First-principles data

Al2GaF9 (P-3m1); PBEsol; electron band mass: 0.56 mₑ
K2BiSbO6 (R3); LDA; electron band mass: 0.50 mₑ
indium monotelluride (InTe) (#160), nanosheet, 3 layers; PBE+D3(BJ) (remark: doubtful); electron band mass: 0.11 mₑ
ordered ZnSe$_{0.4}$Te$_{0.6}$ (#160); PBE; electron band mass: 0.09 mₑ
YInGa$_{4}$Al$_{2}$N$_{8}$ (#8); PBE; electron band mass: 0.20 mₑ
rhombohedral chromium(III) chloride (#148); rev-vdW-DF2; electron band mass: 2.68 mₑ
LaY$_{2}$NbO$_{7}$ (#63); PBE (remark: doubtful); electron band mass: 1.80 mₑ
ordered K$_{1.5}$Na$_{0.5}$TeO$_{4}$ (#164); PBEsol; electron band mass: 0.54 mₑ
ordered Hf$_{0.5}$Ti$_{0.5}$O$_{2}$ (#31); optB88-vdW (remark: doubtful); electron band mass: 1.64 mₑ
ordered In$_{0.25}$Ga$_{0.5}$Al$_{0.25}$Sb (#8); r²SCAN; electron band mass: 0.04 mₑ
Cs2LiSbI4Br2 (#6); PBE; electron band mass: 0.20 mₑ
H2NiO2 (P-3m1), sheet, 2 layers; r2SCAN+rVV10; electron band mass: 0.72 mₑ
boron nitride (BN) (#187), nanosheet, 2 layers; LDA; electron band mass: 0.50 mₑ
Ta$_{2}$NbVO$_{10}$ (#6); LAK (remark: doubtful); electron band mass: 2.14 mₑ
HfNF (Pmn21); GLLB-SC (remark: doubtful); electron band mass: 0.90 mₑ
BiSbSTe2 (R3m); r2SCAN+D3(BJ); electron band mass: 0.38 mₑ